Calculated properties

formula & symmetry & case & functional & remark & result \\
\hline
rhombohedral thallium bismuth selenide & R-3m & at a (0001) biaxial strain of +2%, indices referred to the ordered structure's axes & DFT-r2SCAN & - & calculated HOMO-LUMO gap 0.190 eV \\
L11 CoPt & R-3m & (11-20) surface, 5.3 Å film & DFT-PBEsol & - & surface formation energy 2.36 J m⁻² \\
triclinic ordered Ga0.5Al0.5As & P1 & neutral interstitial gallium (Ga_i), 36-site supercell & DFT-PBEsol & - & largest atomic shift in the host crystal 0.154 Å \\
monoclinic ordered BaI1.75Cl0.25 & Pm & - & DFT (LDA) & - & ⟨ε∞⟩ 4.674; static refractive index n(0) averaged over directions 2.162 \\
trigonal Hf4TiS2Se8 & P3m1 & neutral selenium vacancy (V_Se) (site 3 of 8), 45-atom host supercell, chemical potentials taken from the elemental phases & r2SCAN+D3(BJ)-ATM & doubtful: it includes the strain energy of another functional's geometry & E_form 4.05 eV \\
MgSiN2 & P3m1 & C substituting for N (3-fold site), 1 in 18 & AM05 & doubtful: the moment doesn't fit the electron count, so bands are partly filled on this k-mesh & total spin moment ms of the cell 0.776 μB; maximum site-projected spin moment 0.079 μB \\
HfVO4 & - & thin film exposing the (010) face, film thickness ca. 13 Å, Miller indices {110} in the underlying tetragonal lattice, Se substitution at the outermost O positions & DFT-r2SCAN & - & net magnetization 0.18 μB/atom \\
ilmenite-type magnesium metastannate & R-3 & (11-20) face, film thickness 8.0 Å & r2SCAN+D3(BJ)-ATM & - & EA 5.08 eV \\
orthorhombic HfTiZr2O8 & C222 & yttrium-for-zirconium substitution (Y_Zr), 1 in every 6 substituted & PET-OMat-S (machine-learned potential) & - & energy of substitution 1.64 eV \\
orthorhombic Ti5NiBPb2 & Amm2 & - & MACE-MPA-0 (machine-learned potential) & - & polycrystalline shear modulus in the Voigt-Reuss-Hill approximation 45.60 GPa; Hill Young's modulus EH 120.6 GPa; highest Γ-point phonon frequency of the simulation cell 452.1 cm^-1; ν_VRH 0.322; polycrystalline longitudinal elastic wave velocity vl 4.663 km/s; polycrystalline transverse sound velocity 2.390 km/s \\
hexagonal NbMoS4 & P-6m2 & tantalum-for-niobium substitution (Ta_Nb), +3% biaxial strain in the (0001) plane, 1/4 doping & GFN1-xTB (tight binding) & - & electronic DOS in a window of about ±0.4 eV centered on the Fermi energy 0.467 states/eV per atom \\
orthorhombic FeCoB & Fmmm & (110) face, film thickness 3.5 Å & DFT-PBEsol & - & work function φ 4.51 eV \\
monoclinic ordered Sn0.25Ge0.75F2 & C2 & - & DFT-PBE & doubtful & electron effective mass m* 0.96 m₀ \\
rhombohedral MoSTe & R3m & two-dimensional (2D) nanosheet, 2L & PBE+D3(BJ) & - & cleaving energy 0.79 J m⁻² \\
rhombohedral ordered AlTe0.5Se0.5 & R3m & two-dimensional (2D) nanosheet, 1-layer & DFT (LDA) & - & calculated smallest direct gap 1.765 eV \\
PdPb2 & I4/mcm & Pt substituting for Pd, 1 in 8 & SevenNet-0 (machine-learned potential) & - & energy of substitution 0.24 eV \\
monoclinic PdNiGeSi & Pm & aluminum-for-germanium substitution (Al_Ge) (next to 2 Ge, 2 Ni and 4 Pd), 1 in every 8 substituted & DFT-PBE & doubtful: it includes the strain energy of another functional's geometry & energy of substitution -0.67 eV \\
Al2PSb & R3m & (11-20) surface, 8.3 Å film & DFT-PBEsol & - & EA 4.24 eV \\
marcasite-type copper diselenide & - & (010) face, film thickness 15.6 Å & r2SCAN+rVV10 & doubtful: it includes the strain energy of another functional's geometry & surface formation energy 0.45 J m⁻² \\
tetragonal TiWTe8 & P422 & - & DFT-PBEsol & - & volume per atom 28.0 Å³ per atom \\
AlTaO4 & I41md & (110) surface, 6.9 Å film & HSE06@PBE & - & calculated smallest direct gap 5.350 eV \\
monoclinic PdNiSi2 & P21/m & neutral nickel vacancy (V_Ni), 32-site supercell & DFT-r2SCAN & - & electronic DOS in a window of about ±0.4 eV centered on the Fermi energy 0.297 states/eV per atom \\
Sn2Si3Ge5C10 & C2 & - & MACE-MPA-0 (machine-learned potential) & - & ΔHf 0.29 eV per atom \\
hexagonal ordered MgCl1.5Br0.5 & P-6m2 & (11-20) face, film thickness 10.8 Å & revTPSS & - & ionisation energy 6.69 eV \\